Calculated properties

1. SiSSe in Ima2, orthorhombic, +2% biaxial strain parallel to (010): r²SCAN+D3(BJ) average volume per atom 26.8 A^3/atom
2. HfZr2NbN4 in Pmmm: BEEF-vdW average volume per atom 11.8 A^3/atom
3. PdCl4 in I4_1md, tetragonal: rev-vdW-DF2 average volume per atom 22.2 A^3/atom
4. Ra2ZrSnO6 in Fm-3m, cubic: r²SCAN average volume per atom 14.9 A^3/atom
5. NbVCu8 in Cmmm: HSE06 average volume per atom 12.7 A^3/atom
6. Zn2Ge2P2SbAs in P1, triclinic, +0.8% biaxial strain parallel to (001): r²SCAN average volume per atom 22.7 A^3/atom
7. Cu2In2SSe3 in C2, monoclinic: PBEsol average volume per atom 23.2 A^3/atom
8. In6P3AsSb2 in P3m1, trigonal: HISS average volume per atom 28.4 A^3/atom